Crystal; Symmetry; Theory; Computed band-gap energy [eV]; observed
rock salt ZnO; Fm-3m; PBE0@PBE; 3.5; ZnO (wurtzite, P63mc): band gap 3.2 eV